## AlAsSe$_{3}$ (C2/m)
r2SCAN+D3(BJ) results
atomic volume: 26.4 A^3/atom

## ordered Al$_{2}$Zr$_{0.5}$Ti$_{0.5}$O$_{5}$ (Amm2)
MACE-MPA-0 (machine-learned potential) results
lowest ω$_{opt}$(Γ) (< 0 if imaginary): 63.29 cm^-1

## SrAlGaS4 (I222)
LMBJ results
electron effective mass: 0.53 m_e

## Mn2FeCo (Pmm2), at 4 GPa
WC results
calculated energy band gap: 0.00 eV

## RhPTe (P2$_{1}$3)
DFT (PBEsol) results
bulk modulus K: 152 GPa

## Ba$_{4}$CuZn (P4/mmm)
r2SCAN meta-GGA results
bulk resistivity × MFP, c direction: 25.37 10⁻¹⁶ Ω m²

## Ruddlesden-Popper barium orthostannate, +1% uniaxial strain along [110]
r2SCAN meta-GGA results
strain energy: 0.815 meV atom⁻¹
σ (uniaxial, tension positive): 1.575 GPa

## Sr2Ga2Al (Immm)
HSE06 hybrid DFT results
θ$_{D}$^el: 231.5 K

## TaMoCo$_{2}$ (Pmmm)
DFT (PBEsol) results
electronic density of states near the Fermi level (within about 0.2 eV): 0.946 states/eV per atom
isotropic shear modulus μ (Hill approximation): 85.63 GPa
modulus of elasticity (Hill average): 231.6 GPa
orientationally averaged unscreened plasma frequency: 6.399 eV
(ρλ)_avg over directions: 5.971 10⁻¹⁶ Ω m²
Hill-averaged Poisson ratio: 0.352

## Mg2CdZnSe4 (P-42m)
PBEsol+U results
calculated energy band gap: 1.59 eV

## ordered Li$_{0.5}$Na$_{0.5}$AgSe (P-3m1)
PET-OMAD-S (machine-learned potential) results
remark: without LO-TO splitting
highest Γ-point phonon frequency: 269 cm^-1

## GaGeSb (P-3m1)
HSE12s+SOC results
calculated energy band gap: 0.00 eV

## V$_{4}$CrFe (P4/mmm)
HSEsol results
electronic density of states near the Fermi level (within about 0.2 eV): 0.413 states/eV per atom

## Pb2CdS3 (Immm), +4.5% biaxial strain in the (001) plane, other dimensions held
HSE06 hybrid DFT results
lowest ω$_{opt}$(Γ) (< 0 if imaginary): -97.40 cm^-1

## ordered GaP$_{0.75}$As$_{0.25}$ (P3m1)
DFT (PBEsol) results
lowest ω$_{opt}$(Γ) (< 0 if imaginary): 54.67 cm^-1
average lattice thermal conductivity at room temperature: 43.46 W m⁻¹ K⁻¹
κ$_{L}$ perpendicular to c at room temperature: 47.40 W m⁻¹ K⁻¹
c-axis phonon thermal conductivity κ$_{ph}$ at room temperature: 35.57 W m⁻¹ K⁻¹
orientation-averaged phonon thermal conductivity at room temperature for isotopically pure material: 45.16 W m⁻¹ K⁻¹

## AuNi3 (Pm-3m), on the lattice of AuCu3
DFT (PBEsol) results
electronic density of states near the Fermi level (within about 0.2 eV): 1.770 states/eV per atom
average electron speed at the Fermi level: 1.853 10⁵ m/s
electron spin polarization in an energy window around E$_{F}$: -79.02 %
highest spin magnetic moment among all atomic sites: 0.503 Bohr magnetons